Relaxed structures from a DFT study of Mo at the coincidence interface of Ru(0001) with N-terminated WC-type TaN(0001)

They can include metastable forms and reference structures, such as a clean host or a free molecule. Learned potentials proposed many of the starting structures, and made any amorphous part.

A periodic cell (MoN52Ru95Ta39), relaxed in r2SCAN with the first 42 atoms held:
187
Lattice="10.8172 0 0 -5.4086 9.368 0 -5.4086 3.1227 22.3276" pbc="T T T"
Ta 5.382 3.135 19.034
Ta -2.513 3.827 19.01
Ta 0.411 4.533 19.034
Ta 3.305 5.283 19.022
Ta -4.585 6.02 19.01
Ta -1.65 6.718 19.01
Ta 1.244 7.453 19.029
Ta -6.669 8.159 19.029
Ta -3.723 8.896 19.034
Ta -0.824 9.621 19.022
Ta -8.732 10.321 19.029
Ta -5.82 11.028 19.022
Ta -2.916 11.767 19.061
N -2.916 5.522 20.111
N -0.888 3.342 20.158
N -5.817 4.856 20.158
N -0.02 6.228 20.165
N -4.975 7.676 20.165
N -2.042 8.367 20.158
N -9.161 12.029 20.165
N 2.049 4.13 20.273
N 2.893 6.957 20.268
N 0.831 9.142 20.268
N -7.063 9.834 20.268
N -4.194 10.517 20.273
N -1.194 11.285 20.273
Ru 2.553 5.537 21.945
Ru -0.228 10.146 21.945
Ru -5.663 10.25 21.945
Ru 3.923 3.107 22.012
Ru 1.165 3.283 22.012
Ru -6.988 7.843 22.005
Ru 1.131 7.888 22.005
Ru -8.298 10.202 22.005
Ru -3.017 10.175 22.012
Ru -4.207 3.129 22.051
Ru -1.509 3.239 22.06
Ru -5.596 5.445 22.06
Ru -2.916 5.522 22.095
Ru -0.198 5.599 22.051
Ru -4.342 7.836 22.051
Ru -1.642 7.881 22.06
Ru -2.903 5.519 1.737
Ru -0.207 0.825 1.787
Ru 2.499 0.833 1.806
Ru 5.222 0.831 1.787
Ru 7.929 0.826 1.753
Ru -1.545 3.176 1.754
Ru 1.155 3.181 1.801
Ru 3.862 3.169 1.799
Ru 6.585 3.164 1.759
Ru -0.202 5.542 1.761
Ru 2.503 5.528 1.79
Ru 5.212 5.513 1.753
Ru -4.274 7.844 1.759
Ru 3.848 7.849 1.752
Ru -1.554 7.861 1.752
Ru 1.153 7.873 1.753
Ru -0.172 2.384 3.913
Ru 2.523 2.385 3.926
Ru 5.224 2.388 3.913
Ru 7.941 2.383 3.881
Ru -1.531 4.73 3.867
Ru 1.169 4.729 3.904
Ru 3.868 4.725 3.901
Ru 6.577 4.726 3.866
Ru -2.892 7.078 3.878
Ru -0.183 7.082 3.883
Ru 2.516 7.074 3.905
Ru 5.216 7.066 3.883
Ru -4.237 9.411 3.909
Ru -1.539 9.422 3.905
Ru 1.177 9.419 3.902
Ru 3.877 9.406 3.907
Ru -1.514 3.165 6.041
Ru 6.605 3.162 6.038
Ru -2.872 5.505 6.019
Ru -0.168 5.51 6.04
Ru 5.244 5.504 6.038
Ru -4.228 7.844 6.045
Ru -1.516 7.843 6.036
Ru 1.191 7.849 6.043
Ru 3.887 7.847 6.048
Ru -0.151 10.184 6.048
Ru 1.183 3.168 6.061
Ru 3.895 3.163 6.058
Ru 2.537 5.514 6.058
Ru -5.574 10.186 6.057
Ru -2.873 10.183 6.096
Ru 2.545 10.184 6.051
Ru -1.505 4.721 8.14
Ru 6.609 4.718 8.138
Ru -2.865 7.06 8.127
Ru -0.137 2.368 8.183
Ru 2.553 2.357 8.201
Ru 5.265 2.363 8.163
Ru 7.969 2.369 8.153
Ru 1.21 4.723 8.191
Ru 3.898 4.729 8.179
Ru -0.135 7.059 8.164
Ru 2.549 7.067 8.203
Ru 5.25 7.062 8.164
Ru -4.198 9.409 8.232
Ru -1.502 9.412 8.18
Ru 1.21 9.397 8.197
Ru 3.913 9.4 8.203
Ru 3.973 3.073 10.191
Ru 6.683 3.106 10.2
Ru -1.422 3.21 10.213
Ru 1.258 3.217 10.239
Ru 5.262 5.401 10.231
Ru -2.869 5.505 10.18
Ru -0.163 5.565 10.226
Ru -4.276 7.783 10.223
Ru -1.579 7.845 10.175
Ru 2.577 5.454 10.329
Ru 3.931 7.791 10.286
Ru 1.156 7.852 10.309
Ru -5.526 10.249 10.306
Ru -0.133 10.171 10.275
Ru 2.63 10.22 10.277
Mo -2.797 10.126 10.615
N 4.069 1.941 11.986
N 2.014 4.109 12.032
N 2.867 6.966 11.954
N 0.788 9.142 11.984
N -7.099 9.863 12.011
N -4.224 10.547 12.047
N 6.986 2.69 12.122
N -0.917 3.35 12.134
N 4.972 4.85 12.12
N -0.049 6.215 12.106
N -4.992 7.712 12.105
N -2.13 8.457 12.059
N -2.938 5.544 12.151
Ta 3.274 5.297 13.243
Ta 1.21 7.465 13.236
Ta -6.699 8.178 13.236
Ta 2.037 10.336 13.231
Ta 2.444 2.418 13.267
Ta 5.333 3.135 13.26
Ta -2.549 3.848 13.259
Ta 0.377 4.552 13.26
Ta -4.611 6.034 13.253
Ta -1.68 6.759 13.253
Ta -3.777 8.907 13.296
Ta -0.864 9.628 13.254
Ta -5.869 11.04 13.274
N -3.784 2.649 14.738
N -0.864 3.353 14.749
N 2.044 4.09 14.735
N 4.95 4.815 14.738
N -2.936 5.536 14.746
N -0.025 6.255 14.732
N 2.878 6.975 14.706
N -5.023 7.697 14.742
N -2.09 8.425 14.74
N 0.807 9.139 14.712
N -7.104 9.848 14.718
N -1.286 11.303 14.731
N -4.188 10.575 14.751
Ta 5.379 3.13 16.141
Ta -2.521 3.844 16.137
Ta 0.392 4.564 16.144
Ta 3.3 5.29 16.137
Ta -4.602 6.012 16.136
Ta -1.681 6.733 16.134
Ta 1.226 7.453 16.133
Ta -6.682 8.17 16.136
Ta -0.85 9.618 16.138
Ta 2.057 10.333 16.134
Ta -5.847 11.049 16.146
Ta 2.473 2.408 16.154
Ta -3.763 8.895 16.151
N -3.763 2.639 17.538
N -0.846 3.348 17.537
N 4.959 4.813 17.534
N -2.928 5.528 17.519
N -0.01 6.249 17.537
N -5.012 7.69 17.54
N -2.079 8.42 17.536
N 2.058 4.078 17.562
N 2.887 6.968 17.555
N 0.823 9.137 17.554
N -7.086 9.84 17.557
N -4.164 10.569 17.566
N -1.267 11.3 17.562

A periodic cell (MoN52Ru95Ta39), relaxed in r2SCAN with the first 42 atoms held:
187
Lattice="10.8172 0 0 -5.4086 9.368 0 -5.4086 3.1227 22.3276" pbc="T T T"
Ta 5.382 3.135 19.034
Ta -2.513 3.827 19.01
Ta 0.411 4.533 19.034
Ta 3.305 5.283 19.022
Ta -4.585 6.02 19.01
Ta -1.65 6.718 19.01
Ta 1.244 7.453 19.029
Ta -6.669 8.159 19.029
Ta -3.723 8.896 19.034
Ta -0.824 9.621 19.022
Ta -8.732 10.321 19.029
Ta -5.82 11.028 19.022
Ta -2.916 11.767 19.061
N -2.916 5.522 20.111
N -0.888 3.342 20.158
N -5.817 4.856 20.158
N -0.02 6.228 20.165
N -4.975 7.676 20.165
N -2.042 8.367 20.158
N -9.161 12.029 20.165
N 2.049 4.13 20.273
N 2.893 6.957 20.268
N 0.831 9.142 20.268
N -7.063 9.834 20.268
N -4.194 10.517 20.273
N -1.194 11.285 20.273
Ru 2.553 5.537 21.945
Ru -0.228 10.146 21.945
Ru -5.663 10.25 21.945
Ru 3.923 3.107 22.012
Ru 1.165 3.283 22.012
Ru -6.988 7.843 22.005
Ru 1.131 7.888 22.005
Ru -8.298 10.202 22.005
Ru -3.017 10.175 22.012
Ru -4.207 3.129 22.051
Ru -1.509 3.239 22.06
Ru -5.596 5.445 22.06
Ru -2.916 5.522 22.095
Ru -0.198 5.599 22.051
Ru -4.342 7.836 22.051
Ru -1.642 7.881 22.06
Ru -2.925 5.526 1.735
Ru -0.23 0.835 1.791
Ru 2.475 0.842 1.801
Ru 5.198 0.838 1.792
Ru 7.905 0.837 1.759
Ru -1.569 3.185 1.755
Ru 1.134 3.189 1.802
Ru 3.839 3.178 1.801
Ru 6.562 3.173 1.762
Ru -0.223 5.55 1.76
Ru 2.481 5.537 1.79
Ru 5.187 5.522 1.753
Ru -4.299 7.852 1.758
Ru -1.577 7.869 1.753
Ru 1.13 7.881 1.753
Ru 3.823 7.859 1.755
Ru -0.226 2.404 3.909
Ru 2.47 2.407 3.93
Ru 5.177 2.407 3.91
Ru 7.89 2.401 3.888
Ru -1.58 4.75 3.866
Ru 1.119 4.748 3.906
Ru 3.817 4.742 3.906
Ru 6.527 4.744 3.868
Ru -2.941 7.093 3.865
Ru -0.232 7.1 3.884
Ru 2.465 7.093 3.912
Ru 5.167 7.084 3.884
Ru -4.289 9.433 3.903
Ru -1.589 9.441 3.901
Ru 1.125 9.439 3.908
Ru 3.825 9.427 3.91
Ru -1.596 3.192 6.038
Ru 6.517 3.191 6.036
Ru -2.949 5.536 6.016
Ru -0.249 5.541 6.04
Ru 5.161 5.537 6.038
Ru -4.31 7.871 6.039
Ru -1.602 7.876 6.032
Ru 1.109 7.879 6.045
Ru -0.258 0.847 6.059
Ru 5.163 0.85 6.054
Ru 1.1 3.199 6.072
Ru 3.814 3.192 6.068
Ru 2.456 5.542 6.066
Ru 3.802 7.88 6.052
Ru -2.96 10.213 6.064
Ru 2.459 10.214 6.063
Ru -1.61 4.757 8.139
Ru 6.505 4.761 8.138
Ru -2.962 7.096 8.134
Ru -0.269 2.402 8.196
Ru 2.442 2.412 8.195
Ru 5.161 2.401 8.188
Ru 7.853 2.4 8.175
Ru 1.099 4.771 8.195
Ru 3.793 4.763 8.19
Ru -0.253 7.102 8.154
Ru 2.449 7.103 8.203
Ru 5.142 7.105 8.159
Ru -4.332 9.44 8.193
Ru -1.605 9.444 8.175
Ru 1.104 9.438 8.205
Ru 3.782 9.455 8.235
Ru 3.815 3.13 10.214
Ru 6.534 3.192 10.209
Ru -1.534 3.262 10.246
Ru 1.125 3.264 10.229
Ru -2.952 5.537 10.182
Ru 5.166 5.454 10.222
Ru -0.258 5.625 10.222
Ru -4.382 7.828 10.216
Ru -1.692 7.922 10.211
Ru -3.061 10.228 10.235
Ru 2.484 5.497 10.337
Ru 3.803 7.813 10.299
Ru 1.044 7.883 10.261
Ru -0.343 10.227 10.334
Ru -5.66 10.261 10.342
Mo 2.383 10.294 10.453
N 0.935 9.189 11.922
N 4.23 1.909 12.011
N 2.087 4.096 12.011
N 2.945 6.942 11.998
N -7.045 9.835 11.993
N -4.142 10.526 12.03
N 7.118 2.552 12.061
N -0.845 3.339 12.116
N 5.033 4.838 12.12
N 0.021 6.195 12.11
N -4.917 7.689 12.125
N -2.019 8.363 12.127
N -2.883 5.51 12.156
Ta 2.533 2.389 13.22
Ta 5.438 3.115 13.239
Ta 3.338 5.274 13.249
Ta 1.28 7.445 13.235
Ta -6.633 8.151 13.249
Ta -0.785 9.605 13.244
Ta -2.485 3.81 13.258
Ta 0.447 4.528 13.26
Ta -4.552 6 13.263
Ta -1.614 6.709 13.258
Ta -3.7 8.894 13.264
Ta 2.13 10.304 13.299
Ta -5.789 11.026 13.265
N -3.729 2.628 14.739
N -0.811 3.336 14.74
N 2.098 4.065 14.725
N 5 4.8 14.741
N 0.026 6.233 14.737
N 2.925 6.956 14.711
N -4.976 7.684 14.743
N -2.043 8.408 14.743
N 0.856 9.118 14.715
N -7.043 9.829 14.731
N -4.128 10.56 14.73
N -1.227 11.286 14.713
N -2.894 5.511 14.753
Ta 2.512 2.394 16.14
Ta 5.417 3.117 16.137
Ta -2.484 3.831 16.138
Ta 0.431 4.549 16.141
Ta 3.336 5.274 16.136
Ta -4.567 6 16.138
Ta -1.646 6.718 16.137
Ta 1.262 7.437 16.135
Ta -6.643 8.157 16.141
Ta -3.723 8.883 16.143
Ta -0.815 9.605 16.137
Ta -5.805 11.036 16.144
Ta 2.096 10.319 16.15
N -3.741 2.633 17.539
N -0.822 3.338 17.537
N 4.982 4.803 17.534
N -2.904 5.518 17.52
N 0.013 6.239 17.538
N -4.988 7.685 17.539
N -2.057 8.412 17.535
N 2.081 4.067 17.559
N 2.908 6.959 17.556
N 0.843 9.128 17.558
N -7.06 9.832 17.56
N -4.14 10.563 17.561
N -1.245 11.294 17.558

A periodic cell (MoN52Ru95Ta39), relaxed in r2SCAN with the first 42 atoms held:
187
Lattice="10.8172 0 0 -5.4086 9.368 0 -5.4086 3.1227 22.3276" pbc="T T T"
Ta 5.382 3.135 19.034
Ta -2.513 3.827 19.01
Ta 0.411 4.533 19.034
Ta 3.305 5.283 19.022
Ta -4.585 6.02 19.01
Ta -1.65 6.718 19.01
Ta 1.244 7.453 19.029
Ta -6.669 8.159 19.029
Ta -3.723 8.896 19.034
Ta -0.824 9.621 19.022
Ta -8.732 10.321 19.029
Ta -5.82 11.028 19.022
Ta -2.916 11.767 19.061
N -2.916 5.522 20.111
N -0.888 3.342 20.158
N -5.817 4.856 20.158
N -0.02 6.228 20.165
N -4.975 7.676 20.165
N -2.042 8.367 20.158
N -9.161 12.029 20.165
N 2.049 4.13 20.273
N 2.893 6.957 20.268
N 0.831 9.142 20.268
N -7.063 9.834 20.268
N -4.194 10.517 20.273
N -1.194 11.285 20.273
Ru 2.553 5.537 21.945
Ru -0.228 10.146 21.945
Ru -5.663 10.25 21.945
Ru 3.923 3.107 22.012
Ru 1.165 3.283 22.012
Ru -6.988 7.843 22.005
Ru 1.131 7.888 22.005
Ru -8.298 10.202 22.005
Ru -3.017 10.175 22.012
Ru -4.207 3.129 22.051
Ru -1.509 3.239 22.06
Ru -5.596 5.445 22.06
Ru -2.916 5.522 22.095
Ru -0.198 5.599 22.051
Ru -4.342 7.836 22.051
Ru -1.642 7.881 22.06
Ru -2.916 5.52 1.735
Ru -0.219 0.829 1.792
Ru 2.487 0.835 1.801
Ru 5.209 0.832 1.79
Ru 7.916 0.831 1.754
Ru -1.56 3.179 1.753
Ru 1.146 3.183 1.801
Ru 3.85 3.172 1.8
Ru 6.575 3.167 1.76
Ru -0.214 5.544 1.76
Ru 2.492 5.531 1.789
Ru 5.198 5.516 1.754
Ru -4.288 7.846 1.758
Ru -1.566 7.864 1.752
Ru 1.139 7.876 1.752
Ru 3.835 7.852 1.752
Ru -0.202 2.392 3.906
Ru 2.495 2.393 3.927
Ru 5.199 2.394 3.904
Ru 7.915 2.388 3.887
Ru -1.557 4.738 3.865
Ru 1.143 4.736 3.904
Ru 3.84 4.729 3.904
Ru 6.551 4.731 3.867
Ru -2.917 7.08 3.865
Ru -0.209 7.088 3.884
Ru 2.486 7.079 3.903
Ru 5.191 7.072 3.889
Ru -4.267 9.419 3.905
Ru -1.562 9.428 3.902
Ru 1.147 9.425 3.906
Ru 3.852 9.412 3.907
Ru -1.564 3.172 6.035
Ru 6.562 3.17 6.043
Ru -2.914 5.513 6.019
Ru -0.212 5.52 6.039
Ru 5.202 5.511 6.04
Ru -4.27 7.845 6.036
Ru -1.561 7.854 6.038
Ru 1.145 7.859 6.044
Ru 3.843 7.851 6.045
Ru 2.496 10.197 6.045
Ru 1.146 3.177 6.06
Ru 3.855 3.17 6.067
Ru 2.493 5.521 6.059
Ru -5.626 10.193 6.071
Ru -2.914 10.197 6.058
Ru -0.201 10.195 6.058
Ru -1.562 4.733 8.138
Ru 6.557 4.727 8.143
Ru -2.914 7.068 8.138
Ru -0.21 2.372 8.201
Ru 2.493 2.383 8.192
Ru 5.21 2.377 8.19
Ru 7.913 2.376 8.166
Ru 1.149 4.739 8.193
Ru 3.839 4.735 8.185
Ru -0.2 7.076 8.165
Ru 2.489 7.075 8.199
Ru 5.191 7.073 8.156
Ru -4.28 9.407 8.177
Ru -1.551 9.415 8.185
Ru 1.146 9.413 8.199
Ru 3.846 9.401 8.192
Ru 3.884 3.09 10.223
Ru 6.631 3.128 10.223
Ru -1.496 3.233 10.225
Ru 1.202 3.221 10.231
Ru 5.211 5.417 10.223
Ru -2.915 5.516 10.189
Ru -0.214 5.588 10.225
Ru -4.345 7.8 10.213
Ru -1.65 7.884 10.223
Ru -2.977 10.189 10.207
Ru 2.529 5.472 10.332
Ru 3.861 7.773 10.282
Ru 1.091 7.873 10.291
Ru -0.256 10.196 10.332
Ru 2.55 10.223 10.286
Mo -5.593 10.27 10.414
N 4.178 1.936 12.021
N 2.053 4.108 12.022
N 2.912 6.959 11.985
N 0.824 9.144 11.974
N -7.045 9.888 11.997
N -4.219 10.572 12.023
N 7.026 2.679 12.12
N -0.886 3.349 12.136
N 5.007 4.854 12.126
N -0.009 6.206 12.109
N -4.949 7.707 12.115
N -2.058 8.376 12.119
N -2.917 5.529 12.162
Ta 2.49 2.406 13.233
Ta 3.308 5.291 13.249
Ta 1.252 7.46 13.235
Ta -6.668 8.172 13.242
Ta -0.828 9.624 13.246
Ta 2.085 10.324 13.242
Ta 5.378 3.133 13.263
Ta -2.517 3.833 13.264
Ta 0.415 4.547 13.262
Ta -4.585 6.03 13.263
Ta -1.65 6.725 13.261
Ta -3.733 8.912 13.264
Ta -5.831 11.05 13.296
N -3.756 2.637 14.741
N 2.072 4.078 14.728
N 4.972 4.815 14.746
N 0.003 6.247 14.738
N 2.903 6.971 14.711
N -4.999 7.698 14.739
N -2.071 8.419 14.742
N 0.833 9.135 14.71
N -7.082 9.841 14.725
N -4.153 10.572 14.738
N -1.259 11.298 14.729
N -0.838 3.352 14.755
N -2.917 5.528 14.756
Ta 2.493 2.403 16.146
Ta 5.397 3.126 16.143
Ta -2.503 3.84 16.141
Ta 0.413 4.56 16.144
Ta 3.318 5.285 16.138
Ta -4.586 6.01 16.139
Ta -1.664 6.729 16.138
Ta 1.244 7.449 16.134
Ta -6.663 8.167 16.138
Ta -3.743 8.893 16.144
Ta -0.834 9.614 16.137
Ta 2.074 10.328 16.138
Ta -5.826 11.045 16.151
N -3.753 2.637 17.539
N -0.834 3.346 17.539
N 4.97 4.811 17.536
N -2.917 5.525 17.521
N 0.002 6.246 17.538
N -5 7.691 17.539
N -2.069 8.418 17.535
N 2.07 4.074 17.561
N 2.898 6.966 17.555
N 0.833 9.135 17.555
N -7.075 9.837 17.559
N -4.152 10.567 17.563
N -1.258 11.299 17.56

A periodic cell (MoN52Ru95Ta39), relaxed in r2SCAN with the first 42 atoms held:
187
Lattice="10.8172 0 0 -5.4086 9.368 0 -5.4086 3.1227 22.3276" pbc="T T T"
Ta 5.382 3.135 19.034
Ta -2.513 3.827 19.01
Ta 0.411 4.533 19.034
Ta 3.305 5.283 19.022
Ta -4.585 6.02 19.01
Ta -1.65 6.718 19.01
Ta 1.244 7.453 19.029
Ta -6.669 8.159 19.029
Ta -3.723 8.896 19.034
Ta -0.824 9.621 19.022
Ta -8.732 10.321 19.029
Ta -5.82 11.028 19.022
Ta -2.916 11.767 19.061
N -2.916 5.522 20.111
N -0.888 3.342 20.158
N -5.817 4.856 20.158
N -0.02 6.228 20.165
N -4.975 7.676 20.165
N -2.042 8.367 20.158
N -9.161 12.029 20.165
N 2.049 4.13 20.273
N 2.893 6.957 20.268
N 0.831 9.142 20.268
N -7.063 9.834 20.268
N -4.194 10.517 20.273
N -1.194 11.285 20.273
Ru 2.553 5.537 21.945
Ru -0.228 10.146 21.945
Ru -5.663 10.25 21.945
Ru 3.923 3.107 22.012
Ru 1.165 3.283 22.012
Ru -6.988 7.843 22.005
Ru 1.131 7.888 22.005
Ru -8.298 10.202 22.005
Ru -3.017 10.175 22.012
Ru -4.207 3.129 22.051
Ru -1.509 3.239 22.06
Ru -5.596 5.445 22.06
Ru -2.916 5.522 22.095
Ru -0.198 5.599 22.051
Ru -4.342 7.836 22.051
Ru -1.642 7.881 22.06
Ru -2.916 5.522 1.735
Ru -0.219 0.831 1.791
Ru 2.486 0.839 1.803
Ru 5.208 0.834 1.792
Ru 7.915 0.833 1.753
Ru -1.561 3.182 1.753
Ru 1.146 3.186 1.803
Ru 3.849 3.173 1.803
Ru 6.574 3.17 1.759
Ru -0.215 5.547 1.759
Ru 2.491 5.533 1.791
Ru 5.199 5.519 1.753
Ru -4.288 7.848 1.758
Ru -1.567 7.865 1.753
Ru 1.139 7.878 1.753
Ru 3.835 7.855 1.753
Ru -0.204 2.393 3.899
Ru 2.493 2.398 3.94
Ru 5.2 2.395 3.901
Ru 7.912 2.393 3.886
Ru -1.559 4.742 3.866
Ru 1.143 4.744 3.901
Ru 3.837 4.737 3.9
Ru 6.55 4.736 3.867
Ru -2.919 7.085 3.867
Ru -0.211 7.093 3.886
Ru 2.487 7.086 3.907
Ru 5.189 7.077 3.886
Ru -4.271 9.425 3.901
Ru -1.561 9.434 3.9
Ru 1.147 9.43 3.907
Ru 3.848 9.417 3.907
Ru -1.563 3.182 6.041
Ru 6.557 3.179 6.042
Ru -2.915 5.523 6.021
Ru -0.213 5.528 6.042
Ru 5.199 5.523 6.041
Ru -4.271 7.859 6.042
Ru -1.564 7.863 6.041
Ru 1.144 7.868 6.05
Ru 3.842 7.865 6.05
Ru 2.495 10.202 6.049
Ru 1.132 3.191 6.066
Ru 3.859 3.184 6.065
Ru 2.491 5.528 6.062
Ru -5.624 10.203 6.061
Ru -2.918 10.192 6.066
Ru -0.206 10.205 6.062
Ru -1.563 4.743 8.141
Ru 6.553 4.74 8.141
Ru -2.917 7.082 8.141
Ru -0.226 2.383 8.19
Mo 2.494 2.399 8.211
Ru 5.22 2.38 8.196
Ru 7.902 2.392 8.166
Ru 1.147 4.77 8.198
Ru 3.84 4.763 8.191
Ru -0.205 7.085 8.166
Ru 2.491 7.083 8.203
Ru 5.193 7.087 8.167
Ru -4.294 9.416 8.199
Ru -1.54 9.419 8.191
Ru 1.143 9.427 8.204
Ru 3.848 9.423 8.202
Ru 3.882 3.121 10.236
Ru 6.628 3.146 10.228
Ru -1.494 3.244 10.229
Ru 1.177 3.239 10.24
Ru 5.22 5.429 10.231
Ru -2.915 5.522 10.186
Ru -0.22 5.605 10.23
Ru -4.333 7.813 10.231
Ru -1.652 7.891 10.23
Ru -2.982 10.206 10.24
Ru 3.854 7.802 10.289
Ru 1.082 7.888 10.289
Ru 2.546 10.245 10.287
Ru -5.594 10.259 10.35
Ru 2.529 5.472 10.353
Ru -0.273 10.202 10.351
N 4.195 1.92 12.022
N 2.057 4.112 12.022
N 2.906 6.948 11.982
N 0.818 9.135 11.981
N -7.062 9.85 11.982
N -4.18 10.534 12.022
N 7.03 2.67 12.119
N -0.886 3.359 12.129
N 5.014 4.845 12.13
N -0.009 6.195 12.119
N -4.95 7.701 12.119
N -2.055 8.36 12.129
N -2.915 5.522 12.164
Ta 2.493 2.399 13.22
Ta 1.251 7.45 13.238
Ta -6.669 8.165 13.238
Ta 2.08 10.317 13.238
Ta 5.382 3.126 13.269
Ta -2.516 3.826 13.266
Ta 0.418 4.538 13.269
Ta 3.313 5.284 13.254
Ta -4.584 6.023 13.265
Ta -1.648 6.714 13.266
Ta -3.731 8.902 13.268
Ta -0.828 9.615 13.253
Ta -5.824 11.035 13.253
N -3.754 2.633 14.742
N -0.836 3.341 14.748
N 2.074 4.072 14.729
N 4.973 4.81 14.748
N 0.005 6.24 14.742
N 2.902 6.965 14.712
N -4.999 7.692 14.742
N -2.068 8.414 14.748
N 0.834 9.129 14.712
N -7.075 9.838 14.712
N -4.156 10.568 14.729
N -1.258 11.293 14.729
N -2.916 5.522 14.759
Ta 2.492 2.399 16.143
Ta 5.398 3.122 16.144
Ta -2.502 3.835 16.14
Ta 0.414 4.554 16.144
Ta 3.319 5.282 16.14
Ta -4.585 6.006 16.14
Ta -1.662 6.724 16.14
Ta 1.245 7.444 16.136
Ta -6.662 8.164 16.136
Ta -3.743 8.889 16.144
Ta -0.833 9.61 16.14
Ta 2.077 10.324 16.136
Ta -5.826 11.041 16.14
N -3.752 2.634 17.539
N -0.833 3.341 17.537
N 4.971 4.808 17.537
N -2.916 5.522 17.522
N 0.003 6.242 17.539
N -5 7.689 17.539
N -2.069 8.416 17.537
N 2.071 4.07 17.561
N 2.899 6.964 17.556
N 0.835 9.133 17.556
N -7.073 9.836 17.556
N -4.153 10.566 17.561
N -1.258 11.296 17.56
